DFT results

UTeS (001) surface in Pnma, Te termination above U by r2SCAN meta-GGA => vacuum work function 5.85 eV
CrFe<sub>6</sub>Ge (100) surface in P4/mmm, Fe<sub>3</sub>Ge termination above CrFe<sub>3</sub> by r2SCAN meta-GGA => vacuum work function 4.64 eV
Zr<sub>3</sub>InC (010) surface in Cmcm, a half-occupied layer of In termination above 2 Zr by r2SCAN meta-GGA => vacuum work function 3.95 eV
AgCuNi2F8 in Cmmm, (001) surface, ending in half a plane of AgF2 over Ni by r2SCAN meta-GGA => vacuum work function 6.44 eV
Ba<sub>2</sub>Rh<sub>2</sub>In<sub>3</sub> (001) surface in C2/m, In termination above Rh by r2SCAN meta-GGA => vacuum work function 3.66 eV
cubic Laves phase SrPd<sub>2</sub> (100) surface in Fd-3m, 2 Pd termination above Sr by r2SCAN meta-GGA => vacuum work function 3.77 eV
Nb<sub>5</sub>Ni<sub>4</sub>P<sub>4</sub> (100) surface in I4/m, P termination above Nb by r2SCAN meta-GGA => vacuum work function 4.33 eV
hexagonal C40 TiSi<sub>2</sub> (10-11) surface, Si termination above TiSi by r2SCAN meta-GGA => vacuum work function 4.27 eV; vs observed: TiSi2 (Fddd): work function 3.95 eV
Ba<sub>2</sub>CaPt<sub>7</sub>B<sub>2</sub> (10-11) surface in R-3m, Pt termination above Ba by r2SCAN meta-GGA => vacuum work function 3.05 eV
Au<sub>2</sub>AgAl (102) surface in P4/mmm, Au termination above AgAl by r2SCAN meta-GGA => vacuum work function 4.78 eV
Pr<sub>5</sub>B<sub>2</sub>C<sub>5</sub> (100) surface in P4/ncc, Pr termination above C and B by r2SCAN meta-GGA => vacuum work function 2.62 eV
MgPd<sub>5</sub>As (001) surface in P4/mmm, As termination above 2 Pd by r2SCAN meta-GGA => vacuum work function 4.92 eV
MgAu5Ga in P4/mmm, (001) surface, ending in 2 Au over MgAu by r2SCAN meta-GGA => vacuum work function 4.68 eV
CaZnGe (0001) surface in P-6m2, Ca termination above ZnGe by r2SCAN meta-GGA => vacuum work function 3.21 eV
RhPt4 in I4/m, (110) surface, ending in Rh over Pt by r2SCAN meta-GGA => vacuum work function 4.72 eV
ScAg<sub>2</sub>Al (100) surface in Fm-3m, a half-occupied layer of Ag termination above ScAl by r2SCAN meta-GGA => vacuum work function 4.03 eV